Simulation summary

| Crystal | Space group | Theory | Result |
|---|---|---|---|
| orthorhombic CaAgIn | No. 62 | r2SCAN meta-GGA | plasma energy ħω_p 3.59 eV; Fermi velocity vF (rms) 5.77 ×10⁵ m/s; ρ·λ 23.2 ×10⁻¹⁶ Ω m²; minimum unscreened plasma frequency 3.08 eV; maximum Drude plasma frequency 3.90 eV; ρ0λ along the best axis 19.2 ×10⁻¹⁶ Ω m² |
| CaFe2O4-type NaTi₂O₄ | - | r2SCAN+U | first-neighbor distance r(Ti–O) 1.94 Å; first-neighbor distance r(Na–O) 2.38 Å |
| cubic Rb₃ScCl₆ | No. 225 | r2SCAN+rVV10 | formation energy -2.38 eV per atom |
| rhombohedral ordered Mg₂Sn₀.₅Ge₀.₅ | No. 166 | r2SCAN shifted to the HSE06 gap | static refractive index n(0) 3.82; optical permittivity ε_opt 14.6; optical constant n at 589 nm 5.17; birefringence Δn at long wavelengths 0.023; birefringence at a wavelength of 589 nm 0.318; direct-transition absorption onset at α = 1 × 10⁴ cm⁻¹ 1.27 eV |
| Mg2TiRh4In | P4/mmm | r2SCAN meta-GGA | ρλ product along the least favorable axis 22.3 ×10⁻¹⁶ Ω m² |
| NaSrRhH6 | F-43m | r2SCAN meta-GGA | first-neighbor distance r(Rh–H) 1.66 Å; first-neighbor distance r(Na–H) 2.64 Å; first-neighbor distance r(Sr–H) 2.64 Å |
| monoclinic Na₆ZnSi₂ | No. 12 | r2SCAN shifted to the HSE06 gap | principal refractive index at 589 nm (axis inclined 42° to c) 3.17; refractive index at 589 nm in a direction 32° from the a axis 2.99; RI at 589 nm (along b) 3.24 |
| rhombohedral VTe₂ | No. 160 | r2SCAN+rVV10 | incompressibility 33 GPa |
| tetragonal V₂PdPt | No. 123 | r2SCAN meta-GGA | V-site Vzz 2.06 ×10²¹ V/m²; V-site field-gradient asymmetry parameter 0.14; size of the V NMR quadrupolar coupling CQ 2.59 MHz; position of the highest-frequency peak in the vanadium NQR spectrum 0.554 MHz; Pd-site Vzz 1.06 ×10²¹ V/m²; Pd-site field-gradient asymmetry parameter 0.00 |
| tetragonal Cs₂FeCl₄ | No. 139 | r2SCAN+U+rVV10 | dE_g/dP -14.7 meV/GPa; calculated slope of Eg versus the natural logarithm of volume 0.34 eV; log-log slope of magnetic moment versus volume 0.05; hydrostatic bulk modulus 23.2 GPa |
| trigonal LaUMoO₆ | No. 163 | r2SCAN+U | Mo spin moment magnitude (with SOC) 1.67 μB |
| cubic BaRhP | No. 198 | r2SCAN meta-GGA | ε2 at 0.5 eV excluding the intraband (Drude) term 29; ε2 at 0.75 eV excluding the intraband (Drude) term 25; ε2 at 1 eV excluding the intraband (Drude) term 24; ε2 at 1.25 eV excluding the intraband (Drude) term 20; ε2 at 1.5 eV excluding the intraband (Drude) term 14; ε2 at 2 eV excluding the intraband (Drude) term 19 |
| monoclinic Ca₄Zn₃Ga₅ | No. 6 | r2SCAN meta-GGA | atomic volume 20.7 Å^3/atom |
| triclinic C₁₅H₅NO₉Ru₃S | No. 2 | r2SCAN+rVV10 | formation energy -0.44 eV per atom |
| BaCa2Mg | P4mm | r2SCAN meta-GGA | shear modulus G 8.1 GPa; modulus of elasticity in tension 20.8 GPa; Poisson's ratio (μ) 0.29; ρ_calc 2.36 g/cc; hydrostatic bulk modulus 16.0 GPa; Ranganathan–Ostoja-Starzewski anisotropy index 5.6 |
| tetragonal NpTe₂ | No. 129 | r2SCAN+rVV10 | NN Te–Te separation 3.16 Å; first-neighbor distance r(Np–Te) 3.25 Å |